crystal	symmetry	functional	remark	energy of mixing from LuTaSe4 and LuNbSe4 in the P2/c structure [meV/atom]
lutetium tantalum niobium selenide Lu$_2$TaNbSe$_8$	P2, monoclinic	DFT-r2SCAN	doubtful: the cell and its end members may not have kept one structure	0.172